Simulation summary

(010) orthorhombic PtNiGeSi surface (space group Pmc21, orthorhombic), 17.7 Å thick film by PBE (remark: doubtful: it includes the strain energy of another functional's geometry) -> surface energy σ 1.61 J/m^2
(010) orthorhombic SnSiO4 surface (space group P21212, orthorhombic), 9.8 Å thick film by LDA (remark: doubtful: it includes the strain energy of another functional's geometry) -> surface energy σ 1.32 J/m^2